Calculated properties

At the DFT (r2SCAN) level, a free-standing 0.44 nm diameter [0001] nanowire of Pd2Al3 (P-3m1) (5 atoms per repeat, as Al3Pd2) shows an average relaxation-induced bond strain with respect to the ideal as-cut geometry of -3.3 % and a maximum transverse internuclear separation d_max in the wire of 2.6 Å.
According to r2SCAN+rVV10, a neutral Se atom on Ge's site in H-covered Ge(110) (1.36 nm² cell) (remark: includes a rearrangement of the surface) has a bond length averaged over all bonds from a second-atomic-layer Se atom to the host lattice of 2.52 Å.
According to PBEsol on HSE06 geometries, niobium replacing silicon in 4H-SiC (P63mc, hexagonal) (4H polytype, charge 0, spin 1/2, on the quasi-cubic site of Si, about C1 symmetry, nucleus: Si with 4 C at 1.86 to 1.90 Å, 3.22 Å from the atom with the most spin) (remark: not fully relaxed) has a net spin within the atom's Voronoi cell of 0.014 electrons.
At the binary-encounter-Bethe (BEB) theory on G0W0 levels//ωB97X-D3(BJ) level, gaseous ZnCpMe (name: (cyclopentadienyl)(methyl)zinc) (remark: not checked against measurements) shows a 10 eV total electron ionisation (EI) cross-section of 0.422 Å², a 12 eV total electron ionisation (EI) cross-section of 1.32 Å², a 15 eV total electron ionisation (EI) cross-section of 3.11 Å², a 20 eV total electron ionisation (EI) cross-section of 6.77 Å², a 30 eV total electron ionisation (EI) cross-section of 12.2 Å² and a 50 eV total electron ionisation (EI) cross-section of 16.8 Å².
According to DFT (r2SCAN), a Zn atom (bonded to 4 O; 3.39 Å from the defect) at interstitial H (charge -1; as a hydroxyl; nearest metals Zn at 2.4 Å, Zn at 2.5 Å, Zn at 2.5 Å, Zn at 2.8 Å and Zn at 3.1 Å) in non-crystalline Ga-Zn oxide of metal composition Ga:Zn = 1:5 (remark: such values missed their lab check; a learned potential made the glass; it may ionize in a larger cell; metals trap two of the electrons, and in HSE06 such forms are almost never as stable as charge +1) has a C_Q (e²qQ/h) of ⁶⁷Zn of -17.3 MHz and an asymmetry ηQ of the quadrupole coupling tensor of 0.78.
According to LAK on r2SCAN geometries, a Zn atom (neighbours O at 1.85, 1.86 and 2.00 Å; nearest metal Zn at 2.87 Å; 4.52 Å from the defect) at an O vacancy holding one H (charge 0; as H on metal; the missing O was bonded to 1 Ga and 2 Zn; nearest metals Zn at 1.7 Å, Ga at 1.9 Å, Zn at 2.3 Å, Zn at 3.2 Å and Zn at 3.4 Å) in non-crystalline Ga-Zn oxide of metal composition Ga:Zn = 1:2 (remark: a learned potential made the glass; it may ionize in a larger cell; this form is never the stable one in HSE06) has a Ns↑ − Ns↓ in the atom's PAW sphere of 0.004 electrons, a p-orbital spin population in the atom's PAW sphere of 0.002 electrons and a d component of the site-projected spin magnetisation (PAW sphere) of 0.000 electrons.
According to HSE06 ΔSCF on r2SCAN+rVV10 geometries, a C atom (in C5H5Zr; bonded to H, 2 C and Zr; one of 5 alike) of the adsorbed product of the step O-H* + (O)2Zr(C5H5)(NMe2)* → (O)3Zr(C5H5)* + HNMe2 (earlier: ZrCp(NMe2)3 binds at O-H and loses NMe2 as HNMe2, then the grafted group loses NMe2 as HNMe2 to another O-H) on amorphous SiO2 with 4.1 OH per nm² (coverage 0.69 per nm²) (remark: its lab check passed, but had no case like this; one small patch, and a learned potential made the glass; the surface is metastable, as it has a lower form; the product may have lower forms) has an EB(C 1s) (adsorbate-free surface E_vac = 0, calibrated to one experimental line) of 290.68 eV.
According to LAK on r2SCAN geometries, an O atom (bonded to 3 Ga; 2.64 Å from the defect) at interstitial H (charge -1; as H on metal; nearest metals Ga at 1.6 Å, Ga at 2.5 Å, Ga at 3.0 Å, Ga at 3.2 Å and Ga at 3.3 Å) in Ga2O3 in the amorphous phase (remark: such values missed their lab check; a learned potential made the glass; usually not the lowest form at this charge; includes a lasting rearrangement of the glass) has a nuclear quadrupole coupling constant C_Q of ¹⁷O of 4.74 MHz.
At the RPBE level, zirconium interfacial diffusion at the coincidence-lattice interface of Mo(110) against Ti-terminated TiN(111) (domain-matched at 14:13 surface unit cells, 0.8° twist, TiN carrying strains of 0.2% and -2.7%) (remark: the same calculation in r2SCAN missed its lab check; an idealized interface) shows an energy of the segregated solute minus that at its most stable site in bulk Mo of 0.13 eV.
According to DD-r2SCAN, Te on Si's site next to Te on Si's site in diamond cubic Si (Fd-3m) (net spin 1 μB at charge +1 and 0 μB at charge 0) (remark: depends on the cell's size) has a (+/0) CTL above the VBM of 1.02 eV and a donor ionization energy (+/0) of 0.13 eV.
According to RPBE, OH/Re(0001), clean surface (adsorbed as the whole molecule, 0.95 per square nanometre) (remark: the same calculation in r2SCAN+rVV10 missed its lab check) has an adsorption energy (negative if bound) of -3.20 eV.
At the r2SCAN molecular dynamics level, one impact of a neutral 25 eV H atom on substrate-free single-layer h-BN (incident along the surface normal, aim point 0.1 Å from the topmost B, trajectory 0.10 Å from a top B and 1.38 Å from a top N, T = 0 K, depth measured down from the topmost host atom (negative above)) (remark: one trajectory, not a mean) shows a projectile's kinetic energy 0.1 fs into the simulation of 25.04 eV, a projectile's kinetic energy 1 fs into the simulation of 25.01 eV, a projectile's kinetic energy 2 fs into the simulation of 24.75 eV, a projectile's kinetic energy 2.9 fs into the simulation of 22.01 eV, a projectile's kinetic energy 3.8 fs into the simulation of 0.68 eV and a projectile's kinetic energy 4.6 fs into the simulation of 14.45 eV.